Simulation summary

[DFT-PBE] dicesium telluride (Fm-3m): cell volume per atom = 61 Å³ per atom
[DFT-PBEsol] SiIn (I-4m2), under an applied pressure of 1.5 GPa: a-axis length = 5.285 angstrom, cell length c = 2.893 angstrom, mass density = 5.873 g/cc, average distance from each atom to its closest neighbor = 2.740 angstrom, minimum first-shell coordination distance d_min of Si = 2.740 angstrom, longest Si bond length in the first coordination shell = 2.893 angstrom
[DFT-PBEsol] HfZrN (Pm): ΔEf = -1.4 eV atom⁻¹
[PBE0@PBE] In3Ga2AlN6 (P3m1): computed VBM–CBM gap = 2.0 eV
[DFT (LDA)] Mg2PdZn (P4/mmm), [001] axis strained uniaxially by +0.5%: density of states within about 0.2 eV of the Fermi energy = 0.302 states/eV per atom
[DFT-PBEsol] BaNa2S2 (P-3m1): mass density = 3.101 g/cc, average distance from each atom to its closest neighbor = 2.878 angstrom, a-axis length = 4.548 angstrom, cell length c = 7.398 angstrom, Na-site bond length averaged over the 4 nearest neighbours = 2.811 angstrom
[PBE+D3(BJ)] Bi2Cd (I4/mmm), at the lattice parameters of Bi2Pd (remark: without LO-TO splitting): highest Γ-point phonon frequency = 131 cm⁻¹
[HSE06@PBE] K4HgAs2 (R-3m): computed Eg^dir = 1.433 eV